{"formula": "Sr4Al6O12Te sodalite", "xc": "an estimate of Ce³⁺'s light (r2SCAN+U ΔSCF and a learned potential's force constants)", "estimated Stokes shift of Ce³⁺ [eV]": 0.07, "estimated width of each of Ce³⁺'s two emission bands at 300 K [meV]": 107}